Ba2AgZn2Al (space group Ibam, no. 72) by r²SCAN → field gradient Vzz (Ba) 2.48 ×10²¹ V/m², field gradient's asymmetry (Ba) 0.11, quadrupole coupling size (Ba) 14.2 MHz, highest NQR line (Ba) 7.09 MHz, field gradient Vzz (Ag) 4.73 ×10²¹ V/m², field gradient's asymmetry (Ag) 0.45